DFT results

1. MoN in #62, Na impurity, element-rich limits at μ_i = μ_i(pure element) or where a vacancy formation energy reaches zero, other compounds neglected: RPBE on r²SCAN geometries (remark: not checked against measurements; the perfect host can distort, which makes this less sure; this route is in doubt) Mo-rich equilibrium activation enthalpy of interstitial diffusion, with its most stable site as the zero of energy 8.97 eV, N-rich equilibrium activation enthalpy of interstitial diffusion, with its most stable site as the zero of energy 9.41 eV
2. Ta4N5 in #87, Y impurity, element-rich limits at μ_i = μ_i(pure element) or where a vacancy formation energy reaches zero, other compounds neglected: optB86b-vdW on r²SCAN geometries (remark: not checked against measurements; this route is in doubt) Ta-rich equilibrium activation enthalpy of interstitial diffusion, with its most stable site as the zero of energy 5.16 eV, N-rich equilibrium activation enthalpy of interstitial diffusion, with its most stable site as the zero of energy 7.71 eV
3. TaN in #187, Sn impurity, element-rich limits at μ_i = μ_i(pure element) or where a vacancy formation energy reaches zero, other compounds neglected: r²SCAN (remark: not checked against measurements; this route is in doubt) Ta-rich equilibrium activation enthalpy of interstitial diffusion, with its most stable site as the zero of energy 14.16 eV, N-rich equilibrium activation enthalpy of interstitial diffusion, with its most stable site as the zero of energy 16.82 eV
4. Mo2C in #60, Li impurity, element-rich limits at μ_i = μ_i(pure element) or where a vacancy formation energy reaches zero, other compounds neglected: RPBE on r²SCAN geometries (remark: not checked against measurements) Mo-rich equilibrium activation enthalpy of interstitial diffusion, with its most stable site as the zero of energy 3.74 eV, C-rich equilibrium activation enthalpy of interstitial diffusion, with its most stable site as the zero of energy 4.01 eV